First-principles data

With r²SCAN+rVV10, we obtain for the ligand transfer F* + SnCl4 → Cl* + SnFCl3, which hands Cl to a top Al atom (originally bonded to 2 O and 2 F) on am-Al2O3 with 7.2 F per nm² of surface (1.11 nm² cell) (remark: one patch of a glass that a learned potential made; the surface is metastable, as it has a lower form) a Cl-Al separation at the saddle point (bond formed in the reaction) of 2.24 Å, a Sn-F separation at the saddle point (bond formed in the reaction) of 2.20 Å, a Sn-Cl separation at the saddle point (bond broken in the reaction) of 2.71 Å, a F-Al separation at the saddle point (bond broken in the reaction) of 1.74 Å and a minimum possible magnitude of the TS imaginary frequency of 53 cm-1. With r²SCAN+rVV10, we obtain for the ligand transfer F* + SiCl3(CH3) → Cl* + SiFCl2(CH3), which hands Cl to the added Al atom (originally bonded to 5 F) on α-AlF3(01-12) with one extra AlF3 formula unit (1.92 nm² cell) a Cl-Al separation at the saddle point (bond formed in the reaction) of 2.31 Å, a Si-F separation at the saddle point (bond formed in the reaction) of 1.86 Å, a Si-Cl separation at the saddle point (bond broken in the reaction) of 2.35 Å, a F-Al separation at the saddle point (bond broken in the reaction) of 1.81 Å and a minimum possible magnitude of the TS imaginary frequency of 43 cm-1.